Simulation summary

Fm-3m TaN(100) on C2/c LuNbO4(110) / r2SCAN+rVV10 with HSE06 band edges (remark: this method failed a lab check: a barrier's change between two metals on one substrate) / barrier height ΦBn: 0.793 eV / barrier height ΦBp: 4.41 eV
TiAlN₂ (001) [P4/mmm] [rock salt (100)] on BeS (110) [F4̄3m] / r2SCAN+rVV10 / shortest interatomic distance across the interface: 2.63 Å / interface dipole potential: -2.20 eV